formula  space group  case  theory  remark  calculated band-gap energy [eV]  observed
Sn₄CoMn  -  thin film exposing the (100) face, thickness: approx. 10 Å  HSE06  -  0.00  -
PtNi₅CoFe  Immm, No. 71  -  PBEsol+DMFT  -  0.00  -
ScY₄La₄  I4/mmm, No. 139  (100)-oriented surface, thickness t = 10.6 Å  vdW-DF  -  0.00  -
HfSe₃  P2₁/m, No. 11  -  rVV10  doubtful: the gap is so narrow that the bands may be crossed or inverted  0.10  optical gap 1.02 eV (ZrSe3 type, diffuse reflectance spectroscopy)
BaAu2InBi  I-4m2  (100) surface, 9.4 Å film  HSE06  -  0.00  -
SnRh₂Mg₄Ge  P6̄m2, No. 187  (112̄0)-oriented surface, thickness t = 11.0 Å  HISS  -  0.00  -
AlHf₂B₆  -  thin film exposing the (101̄0) face, t_film ≈ 9 Å, surface ∥ parent {11-20}_hex, Zr replacing the outermost Hf  HSE06  -  0.00  -
Ag₃PtMg₂O₆  -  thin film exposing the (010) face, t_film ≈ 14 Å, surface ∥ parent {11-20}_hex, Ca replacing the outermost Mg  r²SCAN  -  0.00  -